VO [Pmmn], temperature: 300, mass of: O, mass: 32.0
functional: Boltzmann equation in the hybrid HSE06, with O's mass set to 32
phonon ⟨Γ/ω⟩ at 300 K (HSE06, BTE, modified mass for one element): 0.40 %
off-diagonal share of the phonon thermal conductivity at 300 K in an HSE06 BTE calculation with the mass of one atomic species changed: 0.21 %
4ph share of the total scattering rate of heat-carrying phonons at 300 K (HSE06 phonon BTE, mass substitution on one element): 11.5 %
50% heat accumulation mean free path Λ$_{50}$ at 300 K from the Boltzmann transport equation (HSE06, mass substitution on one element): 40.0 nm

grattarolaite (Fe$_3$O$_3$(PO$_4$)) [R3m, #160], temperature: 300, mass of: O, mass: 4.0
functional: Boltzmann equation in the hybrid HSE06, with O's mass set to 4
phonon ⟨Γ/ω⟩ at 300 K (HSE06, BTE, modified mass for one element): 2.52 %
off-diagonal share of the phonon thermal conductivity at 300 K in an HSE06 BTE calculation with the mass of one atomic species changed: 3.36 %
4ph share of the total scattering rate of heat-carrying phonons at 300 K (HSE06 phonon BTE, mass substitution on one element): 15.3 %
50% heat accumulation mean free path Λ$_{50}$ at 300 K from the Boltzmann transport equation (HSE06, mass substitution on one element): 33.8 nm

Hf$_2$GaN [P6$_3$/mmc, #194], temperature: 300, mass of: N, mass: 56.0
functional: Boltzmann equation in the hybrid HSE06, with N's mass set to 56
phonon ⟨Γ/ω⟩ at 300 K (HSE06, BTE, modified mass for one element): 0.69 %
off-diagonal share of the phonon thermal conductivity at 300 K in an HSE06 BTE calculation with the mass of one atomic species changed: 0.71 %
4ph share of the total scattering rate of heat-carrying phonons at 300 K (HSE06 phonon BTE, mass substitution on one element): 5.5 %
50% heat accumulation mean free path Λ$_{50}$ at 300 K from the Boltzmann transport equation (HSE06, mass substitution on one element): 38.4 nm